First-principles data

At the r2SCAN meta-GGA level, neutral $\mathrm{v_{Sr}}$ in SrGe$_{2}$ (strontium digermanide) (space group R$\bar{3}$m, no. 166) (24-atom cell, Ge-rich) (remark: doubtful) shows an E$_{form}$ of 1.29 eV.
At the GGA-PBEsol level, Ca$_{5}$Bi$_{2}$O$_{2}$ (calcium bismuth oxide) (space group P4/mmm, no. 123) shows a Debye temperature Θ$_{D}$ from the average sound velocity of 298.9 K.
According to HSEsol, a (11$\bar{2}$0)-oriented AlSiCN surface (space group P3m1, no. 156) (6.2 Å film) has a calculated bandgap energy of 3.05 eV.
At the HSE06 hybrid DFT level, $\mathrm{P_{B}}$ (9-fold site) in Ta$_{3}$B$_{4}$ (tantalum boride) (space group Immm, no. 71) (1 in 20) shows a density of states N(E) averaged over approximately E$_{F}$ ± 0.4 eV of 0.251 states/eV per atom.
At the LMBJ level, CaFeSbO$_{5}$ (space group C2/c, no. 15) shows a maximum local spin moment of 4.089 μ_B.
At the r2SCAN meta-GGA level, Ni4ZnO8 (space group R-3m) (remark: not the ground state) shows a density of states N(E) averaged over approximately E$_{F}$ ± 0.4 eV of 0.261 states/eV per atom, a spin polarization P close to the Fermi level of 10.59 % and a maximum local spin moment of 1.666 μ_B.
At the HSE06 hybrid DFT level, the Zr-Ti-Mn compound ZrTi$_{4}$Mn (space group C2/m, no. 12) shows a formation energy of 0.18 eV/atom.
According to HSE06 hybrid DFT, a (0001)-oriented surface of Pu-Ta-Rh compound Pu$_{2}$TaRh$_{9}$ (space group P$\bar{3}$m1, no. 164) (20.4 Å film) has a work function φ of 3.95 eV.
According to r2SCAN meta-GGA, Cu substituting for Mg (10-fold site) in SrMg5Zn2 (space group Immm) (1 in 15) has a ΔE$_{sub}$ of 0.36 eV.
According to GGA-PBEsol, In$_{3}$WO$_{3}$F$_{3}$ (space group R3, no. 146) has a m$_{e}$* of 0.54 m_0.
According to HSEsol, the Ti-Ag-Zn compound TiAgZn$_{6}$ (space group P4/mmm, no. 123) has a density of states N(E) averaged over approximately E$_{F}$ ± 0.4 eV of 0.273 states/eV per atom.
At the GGA-PBEsol level, $\mathrm{Co_{Ni}}$ in Sc-Ni-Zn compound ScNi$_{2}$Zn$_{10}$ (space group P$\bar{1}$, no. 2) (1 in 4) shows a density of states N(E) averaged over approximately E$_{F}$ ± 0.4 eV of 0.480 states/eV per atom.